Computed values

crystal & system & functional & remark & segregation energy from a substitutional site in bulk Mo (negative if bound) [eV] \\
\hline
Pb at the Σ9 (114)[1-10] symmetric tilt grain boundary in bcc Mo & substituting on the most open Mo site, one solute atom per 0.84 nm² & r2SCAN & this method missed its lab check & -1.90 \\